bare amorphous InGaZnO4, surface In atom (bonded to 3 O, and to N of the adsorbate; 1.0 Å below the adsorbate-free surface's top heavy atom) beside the adsorbed product of the step Hf(NMe2)3* → Hf(NMe2)2* + NMe2* (earlier: Hf(NMe2)4 dissociates at its bond to NMe2), coverage 0.86 per nm² by r2SCAN+rVV10 (remark: one small patch, and a learned potential made the glass; the product may have lower forms) → shortest bond length In-O 2.01 Å, longest bond length In-O 2.08 Å, bond length In-N (to the adsorbate) 2.24 Å